Formula & Symmetry & Case & Method & Remark & Result \\
\hline
CuZnSe2(11-20) & R3m, no. 160 & thickness t = 7.8 Å & PBEsol & - & theoretical band gap 0.0 eV \\
VMn7N2 & P4/mmm & - & LDA & doubtful & energy of formation -0.4 eV per atom \\
epsilon-AuSn2(100) & - & thickness t = 10.4 Å & PBE & - & density of states within about 0.2 eV of the Fermi level 0.429 states/eV per atom \\
Ir(001) & - & thickness t = 5.8 Å & LDA & doubtful: it includes the strain energy of another functional's geometry & surface energy 3.8 J/m² \\